DFT results

Task: estimate the TASK result for rhombohedral Pb<sub>4</sub>ZnS<sub>4</sub>Se [#160].
Answer: effective mass of electrons 1.05 m₀

Q: What does SG4 give for tetragonal Cs<sub>2</sub>SF<sub>4</sub>Cl<sub>2</sub> [#87] (remark: doubtful)?
A: The effective mass of electrons is 2.39 m₀.

Task: estimate the PBEsol+D3(BJ) result for monoclinic K<sub>2</sub>CuGaF<sub>6</sub> [#12].
Answer: effective mass of electrons 0.78 m₀

Q: What does LDA (VWN) give for CaGeTeSe [P2/m]?
A: The effective mass of electrons is 0.20 m₀.

Q: What does r2SCAN+D3(BJ)-ATM+SOC give for InGa2BAs4 [Cm] (remark: doubtful: the gap is so narrow that the bands may be inverted)?
A: The effective mass of electrons is 0.06 m₀.

Q: What does GGA-PBEsol give for monoclinic Au<sub>2</sub>In<sub>2</sub>TeSe<sub>3</sub> [#5]?
A: The effective mass of electrons is 0.18 m₀.

Q: What does rVV10 give for tetragonal ordered Mg<sub>0.5</sub>Cd<sub>0.5</sub>At<sub>2</sub> [#88]?
A: The effective mass of electrons is 0.15 m₀.

Task: estimate the r2SCAN+D4 result for CuAgB2S4 [I-4].
Answer: effective mass of electrons 0.53 m₀

Q: What does LDA give for orthorhombic MgZnSn<sub>2</sub>O<sub>6</sub> [#44]?
A: The effective mass of electrons is 0.28 m₀.

Q: What does r²SCAN give for rhombohedral Cd<sub>7</sub>S<sub>5</sub>Se<sub>2</sub> [#160]?
A: The effective mass of electrons is 0.13 m₀.

Q: What does r²SCAN give for Rb2Sb2SSe3 [P1]?
A: The effective mass of electrons is 0.53 m₀.

Q: What does LDA (VWN) give for MgCdZn2O4 [I-4m2] (remark: doubtful: the gap is so narrow that the bands may be inverted)?
A: The effective mass of electrons is 0.20 m₀.

Q: What does HSEsol give for NaLiCu2Br4 [I222] (remark: doubtful: it relaxed to a cell whose proportions differ from the given one's by over 8%)?
A: The effective mass of electrons is 0.49 m₀.

Q: What does HSE06 give for orthorhombic InAl<sub>3</sub>Sb<sub>2</sub>As<sub>2</sub> [#38]?
A: The effective mass of electrons is 0.13 m₀.

Task: estimate the rVV10 result for SrCaSc2N2O2 [Pm].
Answer: effective mass of electrons 0.47 m₀

Task: estimate the r²SCAN result for monoclinic Ba<sub>5</sub>AsP<sub>7</sub> [#8].
Answer: effective mass of electrons 0.47 m₀

Task: estimate the r²SCAN result for orthorhombic Ga<sub>2</sub>Al<sub>2</sub>AsP<sub>2</sub>Sb [#35].
Answer: effective mass of electrons 0.18 m₀

Q: What does vdW-DF3-opt2 give for CuInCl4 [I-4]?
A: The effective mass of electrons is 0.42 m₀.

Task: estimate the r2SCAN+SOC result for trigonal CaSn<sub>2</sub>S<sub>3</sub> [#164].
Answer: effective mass of electrons 0.23 m₀

Q: What does LDA give for trigonal LiRuF<sub>6</sub> [#149]?
A: The effective mass of electrons is 4.08 m₀.

Q: What does r²SCAN give for rhombohedral LiCrSe<sub>2</sub> [#160]?
A: The effective mass of electrons is 0.65 m₀.

Q: What does mBEEF give for HfZrPtS6 [P3m1]?
A: The effective mass of electrons is 0.69 m₀.

Task: estimate the GGA-PBEsol result for rhombohedral Ga<sub>4</sub>AlP<sub>2</sub>As<sub>3</sub> [#160].
Answer: effective mass of electrons 0.07 m₀

Task: estimate the r2SCAN+rVV10 result for tetragonal GaAl<sub>6</sub>As<sub>7</sub> [#119] (remark: doubtful).
Answer: effective mass of electrons 0.33 m₀